{"compound": "single Au atom adsorbed at the B step edge (triangular microfacet) of Re(0001)", "method": "r2SCAN+rVV10", "remark": "this method missed its lab check on metal adatoms", "adatom adsorption energy at the lower step edge, referenced to the isolated atom (negative if bound) [eV]": -4.296}
{"compound": "interstitial carbon near the 4H-SiC(1-100)/SiO₂ interface", "system": "5.1 Å into the amorphous SiO2 from interface 2, bonded to 1 O + 1 Si at charge +2, bonded to 1 O + 2 Si at charge -2", "method": "HSE06", "remark": "one site in one model; includes a wider rearrangement of the stack; the defect moves or rebonds away from this site; not converged with the cell's size; this method missed its lab check", "+2/0 trap level above the valence band edge of 4H-SiC [eV]": 1.13, "+2/0 defect level measured down from the conduction-band bottom of 4H-SiC [eV]": 2.01, "+2/0 trap level above the valence band edge of amorphous SiO₂ [eV]": 3.49, "depth of the (+2/0) defect level below the conduction band edge of amorphous SiO₂ [eV]": 3.98}
{"compound": "(111) surface of TiN with a full NH overlayer where the next nitrogen layer would lie", "system": "surface N atom (bonded to H and 3 Ti, and to Si of the adsorbate; donating an H bond to I; 0.2 Å above the adsorbate-free surface's top heavy atom; one of 2 alike) beside reacted SiH2I2 (split into SiH2 (on N) and 2 × I (with no bond to the surface)), coverage 1.08 per nm²", "method": "PBEsol ΔSCF on r2SCAN+rVV10 geometries", "remark": "its lab check passed, but had no case like this; an idealized termination; other products may be lower", "N 1s core-level binding energy (CLBE, Fermi-level reference, aligned to one measured peak) [eV]": 397.45, "N 1s BE shift from the substrate signal [eV]": 0.02}
{"compound": "HfO₂(001) (monoclinic, hydroxylated, bridging OH at 7.6 nm⁻²)", "system": "C atom (bonded to 3 F and C; C-F 1.32 to 1.38 Å, C-C 1.56 Å) of intact adsorbed hexafluoroacetylacetone (enol), coverage 0.95 per nm²", "method": "HSE06 ΔSCF on r2SCAN+rVV10 geometries", "remark": "its lab check passed, but had no case like this; at best metastable, as a reacted form is lower", "BE(C 1s) relative to E_vac of the surface prior to adsorption (single-line experimental calibration) [eV]": 298.09}
{"compound": "amorphous oxide with a metal composition of In:Ga:Zn = 5:1:3", "system": "O atom (bonded to 2 In and 1 Zn at 2.00 to 2.08 Å), defect-free, quenched sample 5", "method": "HSE06 on r2SCAN geometries", "remark": "such values missed their lab check; a learned potential made the glass", "¹⁷O C_Q [MHz]": 5.84}
{"compound": "monoclinic ZrO₂", "space_group": "No. 14", "system": "hafnium–hydrogen complex (Hf_Zr–Hᵢ), charge +1, atom: Zr with 7 O at 2.04 to 2.25 Å, 2.7 Å from the defect", "method": "r2SCAN ΔSCF", "remark": "such values missed their lab check, which had only other elements", "Zr 3d core-electron binding energy shift (ΔCEBE) relative to the pristine lattice [eV]": 0.36, "Zr 3d initial-state CLS vs. defect-free bulk [eV]": 0.35, "screening contribution to the Zr 3d binding-energy shift with respect to the pristine crystal [eV]": 0.01}
{"compound": "amorphous Ga-Zn oxide (Ga:Zn = 1:2)", "system": "Zn atom (bonded to 4 O; 3.62 Å from the defect) at interstitial H (charge -1; as H on metal; nearest metals Zn at 1.6 Å, Ga at 2.9 Å, Zn at 3.0 Å, Zn at 3.2 Å and Ga at 3.4 Å)", "method": "HSE06 on r2SCAN geometries", "remark": "such values missed their lab check; a learned potential made the glass; usually not the lowest form at this charge", "⁶⁷Zn quadrupole coupling constant (C_Q) [MHz]": 49.3}
{"compound": "Ge_Mo in a-MoN", "system": "mean over sites", "method": "RPBE on r2SCAN geometries", "remark": "not checked against measurements; a learned potential made the glass; sites were chosen for an easy hop of the host's atom", "binding energy to a neighboring Mo vacancy (positive = attractive) [eV]": 0.39}
{"compound": "β-Si3N4", "space_group": "P63/m", "system": "Al on Si's site next to Hf on Si's site, charge 0, spin 1/2, about Cs symmetry, nucleus: Hf with 5 N at 1.97 to 2.78 Å, part of the defect, 2.02 Å from the atom with the most spin", "method": "r2SCAN on HSE06 geometries", "net unpaired spin inside the atomic Voronoi polyhedron [electrons]": -0.009}
{"compound": "Ta at the Mo(110)/Si-terminated 3C-SiC(111) coincidence interface", "system": "one solute atom per 0.84 nm², matched at 6:5 surface cells, rotated by 19.5°, SiC strained by 2.3% and 0.2%", "method": "RPBE", "remark": "the same calculation in r2SCAN missed its lab check; an idealized interface, with no sites tried inside the SiC; includes a transfer of charge that parted faces wouldn't have", "solute-induced change in the work of separation per solute atom in the Rice-Wang model, solute on the SiC side after fracture (negative = embrittling) [eV]": 1.79}
{"compound": "wurtzite AlN", "space_group": "P63mc", "system": "Ca on Al's site next to Li on Al's site, in its lowest form at each charge", "method": "DD-r2SCAN", "remark": "the pair may not be bound; not checked against measurements", "lowest eigenvalue of the elastic dipole tensor in charge state -3, with the Fermi level at the VBM (positive for lattice expansion) [eV]": -2.9, "intermediate principal value of the elastic dipole tensor (positive = expansive) for charge state -3, Fermi level at the VBM [eV]": 37.5, "largest principal value of the elastic dipole tensor in charge state -3 with the Fermi level at the VBM (positive for lattice expansion) [eV]": 37.5}
{"compound": "4H-SiC", "system": "gallium–phosphorus complex (Ga_Si–P_Si), 4H polytype, charge 0, Cs symmetry", "method": "HSE06 at r2SCAN's lattice", "interatomic distance d_P–C from the defect P, averaged over 4 adjacent C atoms [Å]": 1.813}
{"compound": "clean Si(111)-(2×2) with adatoms", "system": "neutral Te atom on Si's site, 1.54 nm² cell", "method": "RPBE//r2SCAN+rVV10", "remark": "r2SCAN+rVV10 missed its lab check; includes a rearrangement of the surface", "E_seg (layer 6 → adatom site), negative if favorable [eV]": -2.93, "segregation energy from the sixth atomic layer to the top atomic layer (a site that bears an adatom), negative if favourable [eV]": -1.96, "ΔE_seg(6→1, 3-fold site), negative = favourable [eV]": -2.34, "total-energy difference E_2nd layer − E_6th layer [eV]": -1.02, "segregation energy from the sixth atomic layer to the third atomic layer, negative if favourable [eV]": -0.69}
{"compound": "uncovered (0001) face of ruthenium", "system": "band of the skeletal bend at CH bonded to two C and Ru (mixed with the bend of CH bonded to two C and Ru; the 2nd highest in wavenumber of 4 such; one mode per cell) at the reacting site after the step RuCp2 → C10H9Ru* + H* (RuCp2 dissociates at a C-H bond of a ring), 1.0 nm² cell", "method": "rev-vdW-DF2", "remark": "not checked against measurements; the product may have lower forms", "IR intensity per cell with the field normal to the surface [km/mol]": 0.0}
{"compound": "amorphous In-Zn oxide (In:Zn = 5:1)", "system": "O atom (bonded to 4 In; 3.10 Å from the defect) at an O vacancy holding one H (charge +1; as H on metal; the missing O was bonded to 3 In; nearest metals In at 2.0 Å, In at 2.0 Å, In at 2.2 Å, Zn at 3.3 Å and In at 3.6 Å)", "method": "r2SCAN", "remark": "not checked against measurements; a learned potential made the glass; without the cell's charged background, about 0.2 eV higher per unit of positive charge; with the core hole its sign may differ", "initial-state chemical shift of the O 1s binding energy from its mean in the defect-free film [eV]": 0.16, "initial-state ΔBE(O 1s) vs. the same atom without the defect [eV]": 0.18}
{"compound": "zinc-blende GaAs", "space_group": "No. 216", "system": "gallium–hydrogen complex (Ga_As–Hᵢ), in its lowest form at each charge", "method": "DD-r2SCAN", "remark": "the spin is unsure", "relaxation volume (charge state +1, electron reservoir at the VBM) [Å3]": 14.6, "defect relaxation volume in charge state +1 at EF = E_CBM [Å3]": 32.7, "lower bound over defect orientations of the formation energy change per unit tensile biaxial strain in the (001) plane, charge +1, Fermi level at VBM [meV/%]": -84, "largest (most positive) strain derivative of the formation energy among defect orientations, (001) biaxial tension, charge state +1, Fermi level at the valence band maximum [meV/%]": -66, "lowest slope of formation energy vs. tensile strain among defect orientations, uniaxial stress along [110], charge +1, Fermi level at the valence band maximum [meV/%]": -78, "max. dE_f/dε over orientations (uniaxial stress ∥ [110], tensile ε > 0, q = +1, EF = E_VBM) [meV/%]": 13}
{"compound": "Cl-covered GaN(10-10) at a coverage of 2.0 Cl atoms/nm², starting from the clean surface", "system": "reaction 1/2 Cl2(g) → Cl(surface), 0.99 nm² cell", "method": "RPBE//r2SCAN+rVV10", "remark": "not checked against measurements", "mean differential reaction energy over the range from zero to this coverage [eV]": -1.16}
{"compound": "NbSi₂", "space_group": "No. 180", "system": "cobalt diffusion by exchange with a vacancy, on Nb's site, paired with a vacancy of Nb", "method": "r2SCAN", "remark": "this method missed its lab check; an upper bound", "Q at fixed vacancy concentration [eV]": 4.40}
{"compound": "a shorted capacitor of polar (Pca21) HfO2 (111) between Cr(111) electrodes", "system": "6 cation planes thick, bcc Cr strained to fit the film, abrupt single-domain model, polarization counted from cubic fluorite", "method": "r2SCAN+rVV10", "remark": "this method missed its lab check; the electrode is strained by up to 5.6%; sensitive to spin; includes any change in the interface's bonding", "electron barrier change ΔΦn upon polarization switching (away from the electrode minus toward it) [eV]": -0.46, "screening length λ_eff [Å]": -0.052}
{"compound": "cubic Y2O3", "space_group": "Ia-3", "system": "Hf on Y's site, charge 0, spin 1/2, on the Y site with 6 O at a mean 2.28 Å, about C1 symmetry, nucleus: O with 4 Y at 2.21 to 2.29 Å, 4.47 Å from the atom with the most spin", "method": "r2SCAN on HSE06 geometries", "net unpaired spin inside the atomic Voronoi polyhedron [electrons]": 0.065}
{"compound": "amorphous ternary oxide containing indium and zinc in a mole ratio of 1 to 1", "system": "O atom (bonded to 1 In and 2 Zn; 2.55 Å from the defect) at an O vacancy with one H 3.6 Å away (charge -1; as H on metal; the missing O was bonded to 1 In and 3 Zn; the metals nearest to the vacant site are In at 2.0 Å, Zn at 2.1 Å, In at 2.4 Å, In at 2.6 Å and Zn at 3.1 Å)", "method": "LAK on r2SCAN geometries", "remark": "such values missed their lab check; a learned potential made the glass; it may ionize in a larger cell; metals trap two of the electrons, and in HSE06 such forms are almost never as stable as charge +1", "¹⁷O C_Q [MHz]": -4.49}
{"compound": "substitutional carbon (C_O) with additional hydrogen near the a-Al₂O₃/a-InGaZnO₄ heterointerface", "system": "0.1 Å into the amorphous InGaZnO4 from interface 2", "method": "HSE06", "remark": "one site in one model; one charge is only metastable; the glass itself may hold the carrier; the passivant doesn't stay bonded at the defect; includes a wider rearrangement of the stack; an unsure charge correction; this method missed its lab check", "+7/+5 trap level above the valence band edge of amorphous InGaZnO₄ [eV]": 2.76}
{"compound": "amorphous oxide with a metal composition of In:Ga:Zn = 1:4:1", "system": "Zn atom (bonded to 4 O at 1.90 to 1.99 Å), defect-free, quenched sample 7", "method": "HSE06 on r2SCAN geometries", "remark": "such values missed their lab check; a learned potential made the glass", "⁶⁷Zn quadrupole coupling constant (C_Q) [MHz]": -16.9}
{"compound": "reaction Zr(OH)₃-OZr(OH)₃ + HO₂⁻ (aq, Zr-O cleavage, anion O-O bond kept, ZrO₂ cluster model)", "system": "3 further explicit waters, etchant at 1 mol/L, a path on which the metal first binds the new group", "method": "ωB97M-V/SMD//B3LYP-D4", "remark": "this method missed its lab check; the change with temperature is unreliable; the metal has fewer neighbors than in many solids, so may react far more easily than its film; the metal may hold too few waters; ωB97M-V's barriers on metals are below measured ones; forms with a further bridge, which can be much lower, were left out", "overall free-energy barrier ΔG‡ (80 °C, largest climb from the reactants or any earlier minimum) [kJ mol⁻¹]": 43.5, "log10 of the pseudo-first-order Eyring rate constant per bond in s⁻¹ at 80 °C and 1 mol/L etchant": 6.4}
{"compound": "α-Al₂O₃", "system": "hafnium–oxygen complex (Hf_Al–Oᵢ), charge +2, spin 1/2, about C1 symmetry, nucleus: O with 4 Al at 1.87 to 2.03 Å, 3.55 Å from the atom with the most spin", "method": "DD-PBE0 on HSE06 geometries", "a_iso(¹⁷O) [MHz]": -4.20, "¹⁷O dipolar hyperfine coupling T (A∥ = a_iso + 2T) [MHz]": -2.71, "¹⁷O nuclear quadrupole coupling e²Qq/h [MHz]": 2.28, "net unpaired spin inside the atomic Voronoi polyhedron [electrons]": 0.014}
{"compound": "the aqueous cleavage of the Si-B bond of SiH2(OH)-BH3⁻ (a cluster model of boron-doped silicon) by HF with H3O⁺", "system": "3 further explicit waters, etchant at 1 mol/L, its parts already together, direct path with no adduct", "method": "ωB97M-V/SMD//B3LYP-D4", "remark": "this method missed its lab check", "relative electronic energy of the pre-reactive complex (separated reactants set to zero) [kJ mol⁻¹]": -51.1, "ΔE_TS1 for H transfer vs. separated reactants [kJ mol⁻¹]": 0.3, "electronic energy of the intermediate relative to separated reactants, bond intact [kJ mol⁻¹]": -70.6, "electronic energy of the second transition state relative to the separated reactants (Si-F forms, Si-B breaks and 2 H transfers) [kJ/mol]": -59.5, "E_elec(PC) rel. to isolated reactants [kJ mol⁻¹]": -165.1}
{"compound": "regular Si-O bond near the SiO₂/Si(001) interface", "system": "0.7 Å into the amorphous SiO2 from interface 1, total charge 0, reaction: among the atoms of Si-O + HCl, a step that breaks Cl-H and forms Si-Cl and O-H", "method": "HSE06", "remark": "one path at one site in one model; a more direct path may be much lower; not checked against measurements", "energy at the top of the minimum-energy path relative to the unreacted neutral site and isolated HCl [eV]": 1.70}
{"compound": "C", "space_group": "Fd-3m", "system": "Sc on C's site, charge 0, spin 1/2, about Cs symmetry, nucleus: Sc with 12 C at 1.86 to 2.64 Å, part of the defect, 1.86 Å from the atom with the most spin", "method": "PBEsol on HSE06 geometries", "remark": "transition-metal guests' couplings missed their lab check; the orbital term is left out, and may be large", "isotropic component of the ⁴⁵Sc hyperfine interaction [MHz]": -18.0, "b(⁴⁵Sc) (where A∥ = a + 2b) [MHz]": 56.5}
{"compound": "amorphous ternary oxide containing indium and gallium in a mole ratio of 3 to 1", "system": "In atom (with a share of the trapped electrons; neighbours O at 2.23, 2.27, 2.32, 2.35 and 2.39 Å; nearest metal In at 2.86 Å; 1.78 Å from the defect) at an O vacancy with one H 3.2 Å away (charge -1; as H on metal; the missing O was bonded to 4 In; the metals nearest to the vacant site are In at 1.8 Å, In at 1.8 Å, In at 2.4 Å, In at 3.8 Å and In at 3.8 Å)", "method": "r2SCAN", "remark": "not checked against measurements; a learned potential made the glass; metals trap two of the electrons, and in HSE06 such forms are almost never as stable as charge +1; without the cell's charged background, about 0.2 eV higher per unit of positive charge; with the core hole its sign may differ", "initial-state chemical shift of the In 1s binding energy from its mean in the defect-free film [eV]": 0.41, "initial-state ΔBE(In 1s) vs. the same atom without the defect [eV]": 0.48}
{"compound": "HfB₂", "space_group": "No. 191", "system": "bismuth-for-hafnium substitution, rich limits set by the pure elements or spontaneous vacancies, ignoring other compounds", "method": "r2SCAN", "remark": "not checked against measurements; may not be converged with the cell's size", "dissolution energy of Bi from bulk Bi (Hf-rich) [eV]": 9.25, "dissolution energy of Bi from bulk Bi (B-rich) [eV]": 6.04}
{"compound": "diamond-cubic Ge", "system": "carbon at an interstitial site, charge +1, 1 unpaired electron", "method": "PBEsol (partly with r2SCAN force constants) + T-matrix", "remark": "not checked against measurements; leaves out scattering by the defect's spin or reorientation; rough, as its electronic state depends on the k-points; the host's gap nearly or wholly closes in this functional; the force constants are rough; sensitive to a small gap between the defect's levels", "first (lowest) phonon-scattering resonance frequency, from phase shifts, whether sharp or broad [THz]": 1.5}
{"compound": "amorphous ternary oxide containing indium and gallium in a mole ratio of 1 to 5", "system": "O atom (bonded to 1 In and 2 Ga at 1.82 to 2.19 Å), defect-free, quenched sample 4", "method": "r2SCAN", "remark": "such values missed their lab check; a learned potential made the glass", "¹⁷O C_Q [MHz]": 5.78, "η (EFG)": 0.35}